Calculated properties

silanol-terminated SiO2(101) in the α-cristobalite structure, αOH = 4.9 OH/nm² (single silanols only), reaction O-AlMe(OiPr)* + O3 → O-Al(OiPr)(OOOMe)* (oxidant's insertion; following O-H* + AlMe2(OiPr) → O-AlMe(OiPr)* + CH4; the grafted Al is bonded to one O and one OH of the surface), 1.63 nm² supercell | transition-state theory on r²SCAN+rVV10 (remark: not checked against measurements; a barrierless path may exist; a lower path may exist; one determinant describes ozone poorly) | decadic logarithm of the rate per available site in 1/s, from the gas phase over the barrier, at 1 Torr and 100 °C 4.5 | decadic logarithm of the rate per available site in 1/s, from the gas phase over the barrier, at 1 Torr and 200 °C 4.0 | decadic logarithm of the rate per available site in 1/s, from the gas phase over the barrier, at 1 Torr and 300 °C 3.7 | decadic logarithm of the rate per available site in 1/s, from the gas phase over the barrier, at 1 Torr and 400 °C 3.5 | lg(k/s⁻¹), adsorbed state → TS, at 100 °C 10.9 | lg(k/s⁻¹), adsorbed state → TS, at 200 °C 11.1
stepped Si(001)-(2×1) with nonrebonded SB steps, H-terminated except at the reaction site, reaction Si2H6(g) → SiH3* + SiH3* (dissociative adsorption) at two neighbouring atoms of a step's edge (bare Si and bare Si), 4.73 nm² supercell | transition-state theory on r²SCAN+rVV10 (remark: this method missed its lab check on barriers; a spin crossing wasn't calculated; its electronic state is in doubt) | decadic logarithm of the rate per available site in 1/s, from the gas phase over the barrier, at 1 Torr and 400 °C -1.2 | decadic logarithm of the rate per available site in 1/s, from the gas phase over the barrier, at 1 Torr and 600 °C -0.5 | decadic logarithm of the rate per available site in 1/s, from the gas phase over the barrier, at 1 Torr and 800 °C 0.0 | decadic logarithm of the rate per available site in 1/s, from the gas phase over the barrier, at 1 Torr and 1000 °C 0.4 | lg(k/s⁻¹), adsorbed state → TS, at 400 °C 6.7 | lg(k/s⁻¹), adsorbed state → TS, at 600 °C 7.9